Computed values

* cubic indium nitride (InN) (F4̄3m): r2SCAN+rVV10 magnetization M 0.0 Bohr magnetons per atom
* CaPb2SnTe4 (P4/mmm): r2SCAN+rVV10 magnetization M 0.0 Bohr magnetons per atom
* monoclinic MgMnScO₄ (P2/m): PET-OMat, harmonic, on a structure that the potential relaxed and DFT didn't minimum optical mode frequency at Γ from a machine-learning force field (MLFF, imaginary modes negative) 109 cm^-1, ML-potential frequency of the top Gamma-point phonon excluding the LO shift 653 cm^-1, MLIP-predicted frequency of the softest cell-doubling mode (negative for an unstable mode) 70 cm^-1, largest imaginary phonon frequency from a machine-learning potential (given as negative, 0 if none) 0 cm^-1, upper limit of the phonon spectrum predicted by an ML potential 664 cm^-1, average phonon frequency from a machine-learning interatomic potential 358 cm^-1
* orthorhombic NiAs₂S₄ (Pnma): r2SCAN+rVV10 enthalpy of formation -0.3 eV atom⁻¹
* orthorhombic Ba₂Nb₂O₅ (Cmmm): r2SCAN calculated VBM–CBM gap 0.0 eV
* tetragonal Ga₂SiTe₅ (P4₃): r2SCAN+rVV10 magnetization M 0.0 Bohr magnetons per atom
* (111) tetragonal LaTiBi surface (P4/nmm): r2SCAN work function Φ 3.3 eV
* KBe4P3 (P-43m): r2SCAN calculated density 1.99 g/cm^3, E_hull (compound itself excluded from the hull) 255 meV per atom, atomization energy per atom 3.50 eV atom⁻¹, D(EF) 0.24 per eV per atom
* monoclinic ZrAg₄As₃ (P2₁/m): r2SCAN+rVV10 enthalpy of formation -0.3 eV atom⁻¹
* Cr3OsO6F2 (P2): r2SCAN+rVV10 calculated VBM–CBM gap 0.4 eV
* orthorhombic CuMnSBr (Pmn2₁): r2SCAN+U+rVV10 compression modulus 53 GPa
* tetragonal TiTa₂AgZnSn₂Ge (P4bm): r2SCAN largest site-resolved magnetic moment 0.63 Bohr magnetons, net magnetization 0.02 T, unsigned degree of spin polarisation at EF 2 %
* K3NaAg4(NO3)4F4 (Pm), (031) surface: r2SCAN (remark: may be polar) E_surf 0.3 J/m2
* Sr3Co2O5Br2 (Cmce): derived from the RPA on the spins' coupling (on r2SCAN+U's orbitals) RPA stabilization energy of the lowest antiferro- or ferrimagnetic order over FM 247 meV per magnetic atom
* In2SnO2 (I4/mmm): r2SCAN+rVV10 atomic volume 18 Å3/atom
* hexagonal NbVS₃ (P6₃22): r2SCAN+rVV10 atomic volume 17 Å3/atom